First-principles data

[RPBE + a Boltzmann size-effect model] Lu2Au2In (P4/mbm, tetragonal), monocrystalline with (100) top facet, current flow in the plane of that facet and normal to [001], zero surface specularity (remark: not checked against measurements; its bulk resistivity comes from a calculation that missed its lab check; the phonons aren't converged; the lattice has imaginary phonons at 295 K in one or more functionals): square-wire resistivity at 295 K (5 nm wide) = 89.4 μΩ cm, square-wire resistivity at 295 K (10 nm wide) = 71.9 μΩ cm, square-wire resistivity at 295 K (20 nm wide) = 63.2 μΩ cm
[r²SCAN + a Boltzmann size-effect model] MoCo2B4 (Immm), (101) top surface, current in that plane and perpendicular to [010], single crystal with fully diffuse surfaces (remark: not checked against measurements; its bulk resistivity comes from a calculation that missed its lab check): square-wire resistivity at 295 K (5 nm wide) = 65.1 μΩ cm, square-wire resistivity at 295 K (10 nm wide) = 40.0 μΩ cm, square-wire resistivity at 295 K (20 nm wide) = 27.2 μΩ cm